DFT results

DFT-r2SCAN run on Ni substituting for Rh at the Σ3 (112)[1-10] symmetric tilt grain boundary in RhAl with the CsCl structure, substituting on the most compressed Rh site, one solute atom per 0.87 nm² (remark: not checked against measurements) finished: segregation energy relative to a substitutional site in bulk RhAl (negative = favorable segregation) = -0.05 eV